Relaxed structures from a DFT study of the gas-phase abstraction TiF4 + GeH3 → TiF3 + GeH3F

They can include metastable forms and fragments. Learned potentials proposed many of the starting structures.

The products' complex (4 F, 1 Ge, 3 H and 1 Ti atoms, doublet), relaxed in ωB97X-D3(BJ):
9
pbc="F F F"
Ti -1.558 0.761 -0.333
F -0.349 1.092 1.053
F -2.992 -0.163 0.213
F -0.088 -0.605 -0.821
F -1.549 2.056 -1.572
Ge 1.402 -0.727 0.247
H 2.11 0.614 0.146
H 2.112 -1.834 -0.541
H 0.913 -1.193 1.608

The reactants' complex (4 F, 1 Ge, 3 H and 1 Ti atoms, doublet), relaxed in ωB97X-D3(BJ):
9
pbc="F F F"
Ti 0.707 1.318 -0.035
F 0.211 1.125 1.638
F -0.633 1.51 -1.153
F 1.915 0.156 -0.56
F 1.534 2.857 -0.07
Ge -0.786 -1.466 0.037
H 0.007 -2.335 1.022
H -2.21 -1.162 0.52
H -0.744 -2.002 -1.401
